formula	symmetry	system	method	remark	result
Bi2In2As3Br3	Cm	sheet, 3 layers	PBE+D3(BJ)	doubtful	E_vac − EF 5.31 eV
monoclinic ordered Hf₀.₁₂₅Ti₀.₈₇₅Si	Pm	neutral silicon vacancy (VSi) (site 3 of 8), 32-atom cell, from the pure elements	r2SCAN+rVV10	doubtful: it includes the strain energy of another functional's geometry	formation energy 2.74 eV
In	-	film, in (111) orientation,, about 10 Å thick, with Pb for the outermost In	PBE+SOC	-	calculated band gap 0.00 eV
hexagonal MoSeTe	P6̄m2	antimony on the tellurium site (SbTe), 1 in 8	r2SCANh	-	calculated maximum gap around the Fermi energy 0.371 eV; calculated E_gap (HOMO-LUMO) 0.000 eV